Computed values

With DFT-r2SCAN, we obtain for a Zn atom (bonded to 4 O; 3.71 Å from the defect) at an O vacancy (charge 0; the missing O was bonded to 1 In, 1 Ga and 1 Zn; nearest metals In at 1.4 Å, Ga at 1.6 Å, Zn at 2.3 Å, Zn at 2.8 Å and Zn at 3.0 Å) in amorphous InGaZnO4 (remark: not checked against measurements; a learned potential made the glass; with the core hole its sign may differ) an initial-state Zn 1s binding-energy shift (relative to its element's mean in the defect-free film) of 0.35 eV and an initial-state Zn 1s binding-energy shift (relative to the same atom without the defect) of 0.14 eV.
With DFT-r2SCAN, we obtain for a Zn atom (bonded to 5 O; 3.60 Å from the defect) at an O vacancy holding two H (charge 0; as two H on metals; the missing O was bonded to 1 In, 1 Ga and 2 Zn; nearest metals Ga at 1.8 Å, Zn at 1.8 Å, Zn at 2.5 Å, In at 2.9 Å and Zn at 3.5 Å) in amorphous In-Ga-Zn-O (In:Ga:Zn = 1:3:6) (remark: not checked against measurements; a learned potential made the glass; includes a lasting rearrangement of the glass; with the core hole its sign may differ) an initial-state Zn 1s binding-energy shift (relative to its element's mean in the defect-free film) of -0.68 eV and an initial-state Zn 1s binding-energy shift (relative to the same atom without the defect) of -0.60 eV.
With DFT-r2SCAN, we obtain for a Zn atom (bonded to 4 O; 3.73 Å from the defect) at an O vacancy holding one H (charge -1; as H on metal; the missing O was bonded to 2 In and 1 Zn; nearest metals Ga at 1.1 Å, Zn at 1.8 Å, Zn at 2.0 Å, In at 3.3 Å and Zn at 3.4 Å) in amorphous In-Ga-Zn oxide (In:Ga:Zn = 3:1:1) (remark: not checked against measurements; a learned potential made the glass; it may ionize in a larger cell; metals trap two of the electrons, and in HSE06 such forms are almost never as stable as charge +1; without the cell's charged background, about 0.2 eV higher per unit of positive charge; with the core hole its sign may differ) an initial-state Zn 1s binding-energy shift (relative to its element's mean in the defect-free film) of -0.26 eV and an initial-state Zn 1s binding-energy shift (relative to the same atom without the defect) of -0.24 eV.
With DFT-r2SCAN, we obtain for a Zn atom (bonded to 3 O; to 4 O without the defect; 3.89 Å from the defect) at an O vacancy holding two H (charge 0; as two H on metals; the missing O was bonded to 1 In and 2 Ga; nearest metals Ga at 2.1 Å, Ga at 2.4 Å, In at 2.5 Å, Ga at 2.9 Å and Ga at 3.3 Å) in amorphous In-Ga-Zn oxide (In:Ga:Zn = 1:4:1) (remark: not checked against measurements; a learned potential made the glass; with the core hole its sign may differ) an initial-state Zn 1s binding-energy shift (relative to its element's mean in the defect-free film) of 0.11 eV and an initial-state Zn 1s binding-energy shift (relative to the same atom without the defect) of -0.27 eV.
With DFT-r2SCAN, we obtain for a Zn atom (bonded to 4 O; 2.12 Å from the defect) at an O vacancy (charge +2; the missing O was bonded to 1 Ga and 2 Zn; nearest metals Ga at 1.8 Å, Zn at 2.1 Å, Zn at 2.2 Å, Ga at 3.2 Å and Zn at 3.5 Å) in a-GaZnO (Ga:Zn = 1:1) (remark: not checked against measurements; a learned potential made the glass; without the cell's charged background, about 0.2 eV higher per unit of positive charge; with the core hole its sign may differ) an initial-state Zn 1s binding-energy shift (relative to its element's mean in the defect-free film) of 0.06 eV and an initial-state Zn 1s binding-energy shift (relative to the same atom without the defect) of 0.38 eV.
With DFT-r2SCAN, we obtain for a Zn atom (bonded to 4 O; 3.36 Å from the defect) at interstitial H (charge -1; as H on metal; nearest metals Zn at 1.6 Å, Zn at 1.8 Å, Zn at 1.9 Å, Zn at 3.3 Å and Zn at 3.4 Å) in a-GaZnO (Ga:Zn = 1:5) (remark: not checked against measurements; a learned potential made the glass; usually not the lowest form at this charge; without the cell's charged background, about 0.2 eV higher per unit of positive charge; with the core hole its sign may differ) an initial-state Zn 1s binding-energy shift (relative to its element's mean in the defect-free film) of -0.72 eV and an initial-state Zn 1s binding-energy shift (relative to the same atom without the defect) of -0.38 eV.
Calculations on a Zn atom (bonded to 4 O; 3.05 Å from the defect) at an O vacancy holding one H (charge -1; as H on metal; the missing O was bonded to 3 In and 1 Zn; nearest metals In at 2.0 Å, In at 2.1 Å, Zn at 2.3 Å, In at 2.5 Å and Zn at 3.3 Å) in amorphous In-Ga-Zn-O (In:Ga:Zn = 2:1:1) with DFT-r2SCAN (remark: not checked against measurements; a learned potential made the glass; it may ionize in a larger cell; metals trap two of the electrons, and in HSE06 such forms are almost never as stable as charge +1; includes a lasting rearrangement of the glass; without the cell's charged background, about 0.2 eV higher per unit of positive charge; with the core hole its sign may differ) yield an initial-state Zn 1s binding-energy shift (relative to its element's mean in the defect-free film) of -0.17 eV and an initial-state Zn 1s binding-energy shift (relative to the same atom without the defect) of -0.33 eV.
With DFT-r2SCAN, we obtain for a Zn atom (bonded to 4 O; 3.71 Å from the defect) at an O vacancy holding two H (charge 0; as two H on metals; the missing O was bonded to 1 In, 1 Ga and 2 Zn; nearest metals Zn at 1.7 Å, Ga at 1.9 Å, Zn at 2.3 Å, In at 2.4 Å and Zn at 3.5 Å) in amorphous In-Ga-Zn-O (In:Ga:Zn = 1:3:2) (remark: not checked against measurements; a learned potential made the glass; with the core hole its sign may differ) an initial-state Zn 1s binding-energy shift (relative to its element's mean in the defect-free film) of -0.11 eV and an initial-state Zn 1s binding-energy shift (relative to the same atom without the defect) of 0.12 eV.
Calculations on a Zn atom (bonded to 4 O; 2.97 Å from the defect) at an O vacancy (charge +2; the missing O was bonded to 4 Zn; nearest metals Zn at 2.2 Å, Zn at 2.6 Å, Zn at 3.0 Å, Ga at 3.1 Å and Zn at 3.2 Å) in a-GaZnO (Ga:Zn = 1:2) with DFT-r2SCAN (remark: not checked against measurements; a learned potential made the glass; without the cell's charged background, about 0.2 eV higher per unit of positive charge; with the core hole its sign may differ) yield an initial-state Zn 1s binding-energy shift (relative to its element's mean in the defect-free film) of 0.11 eV and an initial-state Zn 1s binding-energy shift (relative to the same atom without the defect) of 0.25 eV.
Calculations on a Zn atom (neighbours O at 1.88, 1.90 and 1.90 Å; nearest metal Zn at 2.90 Å; 2.54 Å from the defect) at an O vacancy (charge +2; the missing O was bonded to 2 In and 2 Zn; nearest metals In at 2.4 Å, Zn at 2.5 Å, Zn at 2.5 Å, In at 2.7 Å and Zn at 3.0 Å) in amorphous In-Ga-Zn oxide (In:Ga:Zn = 5:1:3) with DFT-r2SCAN (remark: not checked against measurements; a learned potential made the glass; without the cell's charged background, about 0.2 eV higher per unit of positive charge; with the core hole its sign may differ) yield an initial-state Zn 1s binding-energy shift (relative to its element's mean in the defect-free film) of 0.88 eV and an initial-state Zn 1s binding-energy shift (relative to the same atom without the defect) of 1.28 eV.
Calculations on a Zn atom (bonded to 4 O; 3.21 Å from the defect) at an O vacancy (charge +2; the missing O was bonded to 4 Zn; nearest metals Zn at 1.7 Å, Zn at 2.1 Å, Zn at 2.9 Å, Zn at 2.9 Å and Zn at 3.0 Å) in amorphous In-Zn oxide (In:Zn = 1:5) with DFT-r2SCAN (remark: not checked against measurements; a learned potential made the glass; without the cell's charged background, about 0.2 eV higher per unit of positive charge; with the core hole its sign may differ) yield an initial-state Zn 1s binding-energy shift (relative to its element's mean in the defect-free film) of 0.19 eV and an initial-state Zn 1s binding-energy shift (relative to the same atom without the defect) of 0.17 eV.
Calculations on a Zn atom (bonded to 4 O; 3.19 Å from the defect) at an O vacancy holding one H (charge +1; as H on metal; the missing O was bonded to 1 In and 3 Zn; nearest metals Zn at 1.7 Å, In at 2.2 Å, Zn at 2.4 Å, Zn at 2.5 Å and In at 3.3 Å) in a-InZnO (In:Zn = 1:1) with DFT-r2SCAN (remark: not checked against measurements; a learned potential made the glass; without the cell's charged background, about 0.2 eV higher per unit of positive charge; with the core hole its sign may differ) yield an initial-state Zn 1s binding-energy shift (relative to its element's mean in the defect-free film) of -0.02 eV and an initial-state Zn 1s binding-energy shift (relative to the same atom without the defect) of -0.08 eV.